Simulation summary

rhombohedral germanium telluride, interstitial Mn, with the pure elements as reservoirs
functional: r²SCAN+rVV10 with HSE06 band edges
remark: a lower state may be missing; not checked against measurements
E_form (EF at midgap): 0.81 eV
ground-state defect charge for EF − EV = Eg/2: 1 e

cubic STO (space group Pm-3m), Sb replacing Ti, with the pure elements as reservoirs
functional: r²SCAN with HSE06 band edges
remark: not checked against measurements
E_form (EF at midgap): 4.86 eV
ground-state defect charge for EF − EV = Eg/2: 1 e